Simulation summary

1. K2ThMo3O12 (C2/c, monoclinic): r2SCAN electron density of states mass 6.2 m_e, effective density of conduction states at 300 K 3.9e+20 per cm³, distance to the next conduction band 0.01 eV, hole mass 10 m_e, hole density of states mass 9.9 m_e, effective density of valence states at 300 K 7.8e+20 per cm³
2. CaCu3Sn2 (C2/m, monoclinic): r2SCAN formation energy -0.21 eV per atom